With r2SCAN ΔSCF, we obtain for a H$_{\mathrm{i}}$ center in wurtzite beryllium oxide (P6$_3$mc, no. 186) (charge -1, atom: Be with 1 H at 1.43 Å and 4 O at 1.68 to 1.85 Å, 1.4 Å from the defect) (remark: such values missed their lab check, which had only other elements; functionals differ on Be's initial-state shifts) an initial-state contribution to the Be 1s core-level shift relative to the perfect crystal of -0.55 eV and a final-state term of the Be 1s CLS (referenced to the defect-free bulk) of -0.34 eV.